DFT results

formula  case  functional  remark  result
α-quartz SiO2(0001) surface with 9.7 F atoms/nm²  etch step (*O)2SiF2 + CF2(g) → (*O)SiF2-CF2-*O (CF2 inserting into the Si-O back bond), cell area 1.44 nm²  transition-state theory on HSE06-D3(BJ)//r²SCAN+rVV10 with a ωB97M-V cluster correction  r2SCAN+rVV10 missed its lab check on barriers  decadic logarithm of the barrier-crossing frequency per vacant site in s⁻¹ from the gas at 1 Torr and 25 °C -15.4; decadic logarithm of the barrier-crossing frequency per vacant site in s⁻¹ from the gas at 1 Torr and 250 °C -8.6; decadic logarithm of the barrier-crossing frequency per vacant site in s⁻¹ from the gas at 1 Torr and 600 °C -4.8; log base 10 of the per-second reaction rate constant of the adsorbed species at 25 °C -7.7; log base 10 of the per-second reaction rate constant of the adsorbed species at 250 °C 0.1
Si(111) capped by a monolayer of H, one on each topmost Si  etch step (*Si)GeI3 + HCl(g) → *SiH + GeI3Cl(g) (HCl breaking the last Ge-Si back bond), 1.15 nm² supercell  transition-state theory on RPBE//r²SCAN+rVV10  r2SCAN+rVV10 missed its lab check on barriers; a lower path may exist  common logarithm of the reaction frequency per free site in s⁻¹ at 25 °C, gas supplied at 1 Torr -36.7; common logarithm of the reaction frequency per free site in s⁻¹ at 250 °C, gas supplied at 1 Torr -19.7; common logarithm of the reaction frequency per free site in s⁻¹ at 600 °C, gas supplied at 1 Torr -10.4